- (110)-oriented ordered Sn$_{0.5}$Si$_{0.25}$Ge$_{0.25}$ surface (Imm2), H-terminated 12.4 Å slab: WC calculated smallest direct gap 0.583 eV
- CsCNS (Pnma), aluminum incorporated on the carbon sublattice, 1 out of 8: r²SCAN+D3(BJ) calculated widest gap near the Fermi level 1.617 eV, calculated gap between filled and empty levels 1.313 eV
- TaNbP2 (Pmm2), (010) surface, 14.9 Å film: DFT (PBE) work function 4.84 eV
- TaNbCN (R3m): DFT (PBEsol) density of states within about 0.4 eV of the Fermi level 0.300 states/eV per atom
- CsLiBr2 (P4/nmm), (100) surface, 15.7 Å film: PBE+D3 ionization potential 6.01 eV
- eta2-AlCu (C2/m), Ga substituting for Al (next to 3 Al and 8 Cu), 20% Ga: DFT-LDA lattice constant a 11.86 Å, lattice constant b 4.015 Å, lattice constant c 6.808 Å, mean distance from the doped site to its 11 nearest neighbours 2.641 Å, change in volume per atom 0.011 %
- (11$\bar{2}$0)-oriented InGaSbBi surface (R3m), 9.1 Å thick film: DFT-LDA calculated smallest direct gap 0.576 eV
- cristobalite SiO$_2$ (P4$_1$2$_1$2), antimony incorporated on the silicon sublattice, dopant: Sb, 25%: DFT-LDA net spin moment of the cell 1 μB, largest spin moment on one atom 0.192 μB